Computed values

[DFT (r2SCAN)] trigonal TiNb3V8 (P3m1): 400–700 nm absorption cross section per volume of a sphere in water in the small-particle limit = 9.8 μm²/μm³, 700–1350 nm absorption cross section per volume of a sphere in water in the small-particle limit = 3.1 μm²/μm³
[r2SCAN+rVV10] SeF (P1): formation enthalpy = -1.11 eV atom⁻¹